According to r²SCAN+SOC, C$_{30}$H$_{41}$KO$_{6}$Si (space group R3m) has a valence-band spin splitting of 0.00 meV and a CB spin splitting of 0.00 meV.

At the r²SCAN+rVV10 level, La$_{5}$PSe$_{4}$ (space group I4/mmm) shows an interband contribution to ε$_{2}$ at 3 eV of 3.0 and an interband contribution to ε$_{2}$ at 5 eV of 7.0.